| Crystal | System | Functional | Remark | Initial-state O 1s binding-energy shift (relative to its element's mean in the defect-free film) [eV] | Initial-state O 1s binding-energy shift (relative to the same atom without the defect) [eV] |
|---|---|---|---|---|---|
| InGaZnO<sub>4</sub> (amorphous) | O atom (bonded to 1 In, 2 Ga and 1 Zn; 3.44 Å from the defect) at an O vacancy holding one H (charge +1; as H on metal; the missing O was bonded to 3 In and 1 Ga; nearest metals In at 1.9 Å, In at 2.1 Å, Ga at 2.4 Å, In at 2.4 Å and Ga at 3.3 Å) | r2SCAN | not checked against measurements; a learned potential made the glass; includes a lasting rearrangement of the glass; without the cell's charged background, about 0.2 eV higher per unit of positive charge; with the core hole its sign may differ | 0.36 | 0.04 |